DFT results

Q: What does PBE+U give for CuGaS2 (space group P63/mmc)?
A: The hole mass (harmonic mean over directions) is 0.622 m_e.
When CuGaS2 (chalcopyrite, I-42d) is measured, the hole mass is 0.69 m_e.

Task: estimate the GGA-PBE result for scandium orthoniobate (ScNbO4) (space group Cmmm, #65) (ε_biax = +2.4% in the (010) plane).
Answer: hole mass (harmonic mean over directions) 2.150 m_e, energy relative to the unstrained cell 21.74 meV/atom and mean in-plane stress, positive in tension 11.65 GPa

Task: estimate the r2SCAN meta-GGA result for ScAlN2 (space group Cm, #8) (biaxially strained by -1.5% in the (010) plane, cell otherwise fixed).
Answer: hole mass (harmonic mean over directions) 2.626 m_e

Task: estimate the r2SCAN meta-GGA result for Sn2BiTaO6 (space group Pmm2, #25) (remark: doubtful).
Answer: hole mass (harmonic mean over directions) 2.813 m_e

Q: What does r2SCAN meta-GGA give for hafnium zirconate (HfZrO4) (space group Pmmn, #59) (ε_biax = +0.75% in the (001) plane) (remark: doubtful)?
A: The hole mass (harmonic mean over directions) is 1.489 m_e.

Q: What does DFT-LDA give for wurtzite gallium monophosphide (space group P63mc, #186) (+0.8% uniaxial deformation along [11-20])?
A: The hole mass (harmonic mean over directions) is 0.243 m_e, the energy relative to the unstrained cell is 0.581 meV/atom and the uniaxial stress, positive in tension is 1.176 GPa.
As measured, unstrained GaP (cubic, F-43m) has a hole mass of 0.6 m_e.

Q: What does r2SCAN meta-GGA give for SrAl2TiO6 (space group R32)?
A: The hole mass (harmonic mean over directions) is 1.339 m_e.

Q: What does GGA-PBE give for potassium aurate(III) (KAuO2) (space group Cmcm, #63) (-1% uniaxial deformation along [001]) (remark: doubtful)?
A: The hole mass (harmonic mean over directions) is 2.549 m_e.

Task: estimate the PW91 result for HfZr2O6 (space group C2, #5) (uniaxial ε_[001] = -3%, ε_⊥ = 0) (remark: doubtful).
Answer: hole mass (harmonic mean over directions) 1.995 m_e

Task: estimate the LDA (VWN) result for Zn2SnSiO6 (space group R3).
Answer: hole mass (harmonic mean over directions) 2.108 m_e

Q: What does GGA-PBE give for ZnCdSn2O6 (space group Cm, #8) (-0.75% uniaxial deformation along [001]) (remark: doubtful)?
A: The hole mass (harmonic mean over directions) is 1.986 m_e.

Q: What does mBJ give for Ba2ZrSnO6 (space group Fm-3m) (remark: doubtful)?
A: The hole mass (harmonic mean over directions) is 1.415 m_e.